Calculated properties

## rhombohedral Ba₂BiSbO₆, biaxial ε_∥ = +1%, (0001) plane
HSE06 results
remark: doubtful: two programs disagree under PBEsol
shortest distance from Ba to its first shell of neighbours: 2.772 Å
longest distance from Ba to its first shell of neighbours: 2.772 Å